When tetragonal ErOs2Si2 (#139) is calculated with DFT-PBE (remark: 4f moments left out), the magnetic moment per atom is 0.00 μ_B/atom.
We ran G0W0 with the Wannier-Mott model (from r²SCAN) on Ca2MgP2 (Pnma) (remark: with the Wannier-Mott model standing in for that equation) and found that its calculated optical band gap (G0W0-BSE) is 2.55 eV.
When RbAc2AsS2 (P-3m1) is calculated with r²SCAN+rVV10, the magnetic moment per atom is 0.00 μ_B/atom.
When trigonal V(OH)2 (#164) is calculated with r²SCAN+rVV10, the magnetic moment per atom is 0.00 μ_B/atom.